Computed values

PBEsol predicts that triclinic PbSnGe₂Si₂ (space group P1̄) has a cell volume per atom of 26.0 Å³ per atom.